| compound | space group | case | method | remark | result |
|---|---|---|---|---|---|
| Fe₃La₂ | P3̄m1 | - | PET-OMat-S (machine-learned potential) | doubtful: it relaxed to a cell whose proportions differ from the given one's by over 8% | volume 24.8 A^3/atom |
| Zn₄AuPt₃(110) slab | P4/mmm | 6.0-Å-thick slab | r²SCAN | - | surface energy γ 1.54 J m⁻² |
| Cu₅CsSe₃(100) slab | Pmma | 19.8-Å-thick slab | GGA-PBEsol | - | surface energy γ 0.49 J m⁻² |
| ordered TaW₄.₅Mo₀.₅ | I4/mmm | - | r²SCAN | - | cell length a 4.505 Å; cell parameter along the c axis 19.12 Å |
| IrTaTi₂ | P4/mmm | - | GGA-PBEsol | - | compression modulus 195 GPa |
| AlCuRu₄Mo₂(112̄0) slab | R3̄m | 10.6-Å-thick slab | BEEF-vdW | doubtful: it includes the strain energy of another functional's geometry | surface energy γ 2.51 J m⁻² |
| ordered In₀.₇₅Ga₁.₂₅NAs | P3m1 | point defect Zn_Ga (site 2 of 5), Zn doping level: 6.67% | GGA-PBEsol | - | theoretical energy gap between occupied and unoccupied states 0.000 eV |
| Rb₂SbF₅(001) slab | Cmcm | 16.9-Å-thick slab | GGA-PBEsol | - | conduction band minimum below the vacuum level 1.68 eV |
| Sr₂SbBr | R3̄m | point defect Se_Sb, 1-in-7 replacement | HSE | doubtful: it includes the strain energy of another functional's geometry | substitution energy E_sub -1.07 eV |
| ordered Mg₀.₁₂₅Cd₀.₅Zn₀.₃₇₅S | P3m1 | point defect Sb_S (site 5 of 8), 1-in-24 replacement | TM | doubtful: the moment doesn't fit the electron count, so bands are partly filled on this k-mesh | M_tot per cell 0.748 Bohr magnetons; largest local magnetic moment (spin contribution) 0.181 Bohr magnetons |
| BiSc₂SbO₈ | Immm | - | r²SCAN | - | me* 0.32 m_0 |
| CaNaP(110) slab | F4̄3m | 19.0-Å-thick slab | r2SCAN+D3(BJ) | - | conduction band minimum below the vacuum level 2.19 eV |